1. monoclinic hafnia, C–Sc defect pair (CO–ScHf), charge +1, at a 3-fold site of O, C1 symmetry, local vibrational mode: the only one, mainly a stretch of O-C: r2SCAN meta-GGA (remark: its lab check passed, but had no case like this; the ground state's spin is unsure) harmonic isotopic shift Δν relative to ¹²C on ¹³C labeling of the defect's C atom -29.7 cm⁻¹, ¹⁶O → ¹⁸O isotope shift of the harmonic frequency for an O atom 1.32 Å from the defect C atom -26.6 cm⁻¹